First-principles data

Formula  Symmetry  Functional  Remark  Magnetization M [μ_B/atom]
U₃TmTl₃O₁₂  R3̄m  r²SCAN  4f moments left out  0.0
K2Pb2Ge2O7  R-3m  r²SCAN  -  0.0
LaLiRb₂I₆  I4/m  r²SCAN+rVV10  -  0.0
Zr2Al  I4/mcm  r²SCAN  -  0.0
Mg₂P₂Se₆  R3̄  r²SCAN  -  0.0
Pt₂SrSi₂  I4/mmm  PBE  -  0.0
perovskite MgNaH₃  -  r²SCAN  -  0.0
CuTe₂  C2/m  r²SCAN+rVV10  -  0.0
NiLi₂F₄  I4/mmm  r²SCAN  -  0.0
InAlF4  P4/mmm  r²SCAN+rVV10  -  0.0
BeC₇N₂  I4̄m2  r²SCAN  -  0.0
ZrMgLa₂O₆  C2/m  r²SCAN  -  0.0
ReTi₂C₃  P6₃/mmc  r²SCAN  -  0.0
SnBaNa₂S₄  I4̄2m  r²SCAN+rVV10  -  0.0
SiSeS  I4122  r²SCAN+rVV10  -  0.0
RuCu2AlSi  P4/mmm  r²SCAN  -  0.0